First-principles data

## Cl6MgZr (P-31c, no. 163)
r2SCAN+rVV10 results
mean on site force constant (Mg): 93 N/m
mean on site force constant (Zr): 242 N/m
mean on site force constant (Cl): 85 N/m